DFT results

As$_3$Ga$_4$InSb$_2$ in #8 by r²SCAN (remark: doubtful: it includes the strain energy of another functional's geometry) => formation enthalpy -0.33 eV per atom
NaTl in Fd-3m by GGA-PBE => formation enthalpy -0.12 eV per atom; vs lab value: formation enthalpy = -33.08 kJ/mol (298 K)
Ba$_3$S$_9$Ti$_2$Zr in #99 by rSCAN (remark: doubtful: it includes the strain energy of another functional's geometry) => formation enthalpy -1.95 eV per atom
Sr2TiPbO6 in P4/mmm by GGA-PBE => formation enthalpy -2.31 eV per atom
HfRu$_2$W in #47 by GGA-PBE => formation enthalpy -0.16 eV per atom
K$_2$O$_6$SbTa in #123 by r²SCAN => formation enthalpy -2.37 eV per atom
LuTaO4 in Pmn21 by GGA-PBEsol => formation enthalpy -3.13 eV per atom
HZO (HfZrO$_4$) in #65 by MACE-MPA-0 (machine-learned potential) => formation enthalpy -3.59 eV per atom
Ge$_2$NbTa in #123 by PET-MAD-S 1.6 (machine-learned potential) => formation enthalpy -0.05 eV per atom
LaMgO$_4$Y in #107 by r²SCAN => formation enthalpy -3.48 eV per atom
Au$_2$K$_3$O$_2$Rb$_3$ in #115 by revPBE+D3(BJ) (remark: doubtful: it includes the strain energy of another functional's geometry) => formation enthalpy -0.73 eV per atom
Hf$_2$S$_5$Se$_3$WZr in #6 by MACE-MPA-0 (machine-learned potential) (remark: doubtful: it includes the strain energy of another functional's geometry) => formation enthalpy -1.12 eV per atom
GeS$_2$Sn in #9 by r²SCAN+rVV10 (remark: doubtful: it includes the strain energy of another functional's geometry) => formation enthalpy -0.44 eV per atom
Br$_3$Cl$_3$Cs$_2$Pb$_2$ in #115 by r²SCAN => formation enthalpy -1.68 eV per atom
Ba$_2$F$_3$N$_3$Rh$_2$ in #42 by GGA-PBE => formation enthalpy -1.24 eV per atom
AgAuSn6Bi2 in C2 by GGA-PBEsol => formation enthalpy -0.04 eV per atom
Al3B3N4As2 in P3m1 by rVV10 (remark: doubtful: it includes the strain energy of another functional's geometry) => formation enthalpy -0.11 eV per atom
SnGeSi2O8 in Pmmm by MACE-MPA-0 (machine-learned potential) => formation enthalpy -2.19 eV per atom
CoNiRuSi$_6$ in #44 by GGA-PBEsol (remark: doubtful: it includes the strain energy of another functional's geometry) => formation enthalpy -0.47 eV per atom
Ba$_2$O$_6$PbSn in #225 by r²SCAN => formation enthalpy -2.18 eV per atom
cubic lead zirconate in #221 by GGA-PBE => formation enthalpy -2.46 eV per atom
Al$_2$AsN in #156 by PET-MAD-S 1.6 (machine-learned potential) => formation enthalpy -0.65 eV per atom
Re$_3$S$_4$Te$_4$Ti in #160 by GGA-PBEsol => formation enthalpy -0.55 eV per atom
carbon dioxide (CO$_2$) in #119 by LDA => formation enthalpy -1.31 eV per atom
C$_8$Si$_7$Sn in #156 by GGA-PBEsol => formation enthalpy -0.07 eV per atom
CoRu$_2$Sn in #131 by GGA-PBE (remark: doubtful: it includes the strain energy of another functional's geometry) => formation enthalpy 0.28 eV per atom
CdCu$_3$Mg$_2$O$_6$ in #155 by GGA-PBEsol => formation enthalpy -1.27 eV per atom
MgO$_2$Zn in #8, ordering with Cm symmetry, 56% of pairs unlike by PBE+D3(BJ) (remark: doubtful: it includes the strain energy of another functional's geometry) => formation enthalpy -2.07 eV per atom
HfO$_7$Sr$_3$Zr in #107 by GGA-PBEsol => formation enthalpy -3.33 eV per atom
Nb2S5 in P2/m by LDA (remark: doubtful: it includes the strain energy of another functional's geometry) => formation enthalpy -0.70 eV per atom
manganese aluminum boride MAB phase by AM05 (remark: doubtful: it includes the strain energy of another functional's geometry) => formation enthalpy -0.56 eV per atom
ClCsI$_5$RbSn in #44 by PET-MAD-S 1.6 (machine-learned potential) => formation enthalpy -1.29 eV per atom